1. a-InGaZnO (In:Ga:Zn = 3:1:2), In atom (bonded to 5 O; 2.72 Å from the defect) at interstitial H (charge +1; as a hydroxyl; nearest metals In at 2.6 Å, In at 2.6 Å, In at 2.7 Å, Ga at 2.8 Å and Ga at 2.9 Å): LAK on r2SCAN geometries (remark: such values missed their lab check, which had only other elements; a learned potential made the glass) quadrupole coupling C_Q of ¹¹⁵In 211 MHz
2. amorphous In₂O₃, O atom (of a hydroxyl; neighbours In at 2.24 Å (which has 6 O), In at 2.26 Å (6 O), In at 2.27 Å (6 O); H at 0.996 Å; 1.0 Å from the defect) at interstitial H (charge -1; as a hydroxyl; nearest metals In at 2.9 Å, In at 2.9 Å, In at 2.9 Å, In at 3.0 Å and In at 3.0 Å): r2SCAN ΔSCF (remark: a learned potential made the glass; it may ionize in a larger cell; metals trap two of the electrons, and in HSE06 such forms are almost never as stable as charge +1; includes a lasting rearrangement of the glass; without the cell's charged background, about 0.2 eV higher per unit of positive charge) core-level O 1s binding-energy shift (relative to its element's mean in the defect-free film) 1.76 eV
3. reactant complex of the gas-phase reaction Al(CH3CH(CH3)O)(CH3)2 + cyclo[OSiH2OSiH2] → Al(OSiH2OSiH2CH3)(CH3CH(CH3)O)(CH3), singlet; second reactant: a molecular model of a siloxane ring of two Si; surface modeled: silica: PBE0-D3(BJ)//ωB97X-D3(BJ) (remark: not checked against measurements) enthalpy at 298 K relative to the separated reactants -77.3 kJ/mol
4. CH₃CH₂C adsorbed on the Si-terminated (101̄1) surface of hexagonal MoSi₂: rev-vdW-DF2 net Bader charge on the adsorbate -1.67 e, work function change on adsorption (one adsorbate per 1.07 nm²) -0.35 eV, highest harmonic wavenumber of the adsorbate 3008 cm-1
5. the gas-phase abstraction NbBr5 + H → NbBr4 + HBr: CCSD(T)//ωB97X-D3(BJ) (remark: the same calculation in ωB97M-V missed its lab check on transition metals' reaction enthalpies) reaction enthalpy at 298 K -157.5 kJ/mol
6. charge-compensated Mn-doped tetragonal ZrO₂ (P42/nmc) with Mn on 6.25% of cation sites and vacancies on 3.12% of O sites, cell and ions relaxed to zero stress, single Zr₃₀Mn₂O₆₂ SQS cell: GGA-PBEsol (remark: the same calculation in r2SCAN+rVV10 missed its lab check) mean static permittivity (at fixed strain) 44.8, lowest principal static permittivity (at fixed strain) 22.3, middle principal static permittivity (at fixed strain) 53.0, highest principal static permittivity (at fixed strain) 59.1
7. Ca + Ca system (two neutral atoms in free space), lowest-energy state found, with respect to the isolated atoms: scalar-relativistic MP2 (remark: not checked against measurements) interaction energy (0.6 Å apart) 537.2 eV, interaction energy (0.7 Å apart) 337.8 eV, interaction energy (0.8 Å apart) 209.8 eV, interaction energy (0.9 Å apart) 134.0 eV, interaction energy (1 Å apart) 92.53 eV, interaction energy (1.1 Å apart) 66.76 eV
8. hydroxylated (101) face of α-cristobalite SiO₂ with 4.9 OH nm⁻² present as single silanols, band of the Si-O stretch of O bonded to Hf and Si (mixed with the Hf-O stretch of O bonded to Hf and Si; motion of the slab's own bonds; one mode per cell) at the reacting site after the step O-HfCl3* + H2S → O-HfCl2(SH)* + HCl (earlier: HfCl4 binds at O-H and loses Cl as HCl), slab model with a cell area of 1.6 nm²: GGA-PBEsol (remark: the product may have lower forms) mean length of the stretching bonds 1.626 Å